Calculated properties

zinc and zirconium co-doped AlN, hexagonal BN-like polymorph with planarity enforced, 16.7% and 16.7% of cation sites respectively, pinned to the wurtzite polymorph's (0001) surface mesh, biaxial in-plane strain of +2%, cation disorder from a single Al₃₂Zn₈Zr₈N₄₈ SQS; r2SCAN+rVV10; effective coordination number of N 3.7; mean bond length of N 1.926 Å
wurtzite GaN co-doped with Be (16.7% of cation sites) and Hf (16.7% of cation sites), σ = 0, single SQS configuration, Ga₃₂Be₈Hf₈N₄₈; r2SCAN+rVV10; effective coordination number of N 3.9; mean bond length of N 1.936 Å
magnesium and silicon co-doped AlN, hexagonal BN-like polymorph with planarity enforced, 16.7% and 16.7% of cation sites respectively, pinned to the wurtzite polymorph's (0001) surface mesh, biaxial in-plane strain of +3%, cation disorder from a single Al₃₂Mg₈Si₈N₄₈ SQS; r2SCAN+rVV10; effective coordination number of N 4.0; mean bond length of N 1.881 Å
rocksalt-structured AlN with 12.5% of its cation sites taken by Be and 12.5% by Zr, σ = 0, single SQS configuration, Al₃₆Be₆Zr₆N₄₈; r2SCAN+rVV10; effective coordination number of N 5.1; mean bond length of N 2.007 Å
layered hexagonal (held flat) AlN with Zn on 8.33% of the cation sites and Hf on 8.33% of the cation sites, clamped to the wurtzite phase's (0001) plane at +1% biaxial strain, one quasi-random Al40Zn4Hf4N48 cell; r2SCAN+rVV10; effective coordination number of N 3.6; mean bond length of N 1.873 Å
calcium and hafnium co-doped GaN, hexagonal BN-like polymorph with planarity enforced, 8.33% and 8.33% of cation sites respectively, pinned to the wurtzite polymorph's (0001) surface mesh, biaxial in-plane strain of +2%, cation disorder from a single Ga₄₀Ca₄Hf₄N₄₈ SQS; r2SCAN+rVV10; effective coordination number of N 3.2; mean bond length of N 1.931 Å